Computed values

According to LAK on r2SCAN geometries, GaN (P63mc) with Mn on 2.78% of the Ga sites (1.2×10²¹ cm⁻³) (periodic array of neutral dopants, at the undoped r2SCAN lattice, site symmetry 3m, no spin-orbit coupling) (remark: not checked against measurements; one dopant per cell can't show mixed charge states) has a number of free carriers each dopant contributes to the host bands of 0.00.